| Crystal | Symmetry | Theory | Remark | Magnetic moment [μB/atom] |
|---|---|---|---|---|
| In4AsP3 | Amm2 | r²SCAN+rVV10 | - | 0.00 |
| hexagonal Pt2Si3 | P63/mmc, No. 194 | PBEsol | - | 0.00 |
| hexagonal Ga3Nb2Hf3 | P63/mcm, No. 193 | r2SCAN | - | 0.00 |
| cadmium thiogallate (Ga2CdS4) | - | r²SCAN+U | - | 0.00 |
| trigonal Co2Fe7 | P-3m1, No. 164 | r2SCAN | - | 2.45 |
| hexagonal Ta2HfB6 | P6/mmm, No. 191 | r2SCAN | - | 0.00 |
| monoclinic CrNaF4 | P21/c, No. 14 | r²SCAN+U | - | 0.00 |
| trigonal Co3Mn2Si | P-3m1, No. 164 | r2SCAN | - | 1.50 |
| tetragonal Co4Fe3Si | I4/mmm, No. 139 | r2SCAN | - | 1.97 |
| orthorhombic GaCo2 | Cmcm, No. 63 | r2SCAN | - | 1.01 |
| Li4MgGe | P6/mmm | r2SCAN | - | 0.00 |
| tetragonal Cs3Te22 | I4/m, No. 87 | r2SCAN | - | 0.00 |
| LaRuSi3 | I4mm | r2SCAN | - | 0.00 |
| tetragonal IrMnO4 | I41md, No. 109 | r2SCAN | - | 0.00 |
| orthorhombic CsSe4 | Pbcm, No. 57 | r²SCAN+rVV10 | - | 0.00 |
| GdZrF7 | P21 | r²SCAN+rVV10 | the magnetic order is undecided | 0.00 |